Calculated properties

Within r2SCANh, MgGa2SnN4 (space group #121) is found to have a calculated band gap E_g of 2.36 eV.

CaLaPd (space group #63) was studied in HSE06, where its calculated band gap E_g equals 0.00 eV.